Within r2SCAN shifted to the HSE06 gap, RhRuF6 in R-3 is found to have an ordinary-ray index of refraction at a wavelength of 589 nm of 2.40 and a refractive index along the c axis at 589 nm of 2.54. Within r2SCAN shifted to the HSE06 gap, KPaWO6 in Imma is found to have a RI at 589 nm (along a) of 2.08, a n_b(589 nm) of 2.08 and a refractive index along the c axis at 589 nm of 2.09.